crystal & space group & system & theory & electron effective mass [mₑ] \\
\hline
PbZnI$_{4}$ & P3m1 & +2.4% (0001) biaxial strain, out-of-plane dimension fixed & PBE+D3(BJ) & 0.53 \\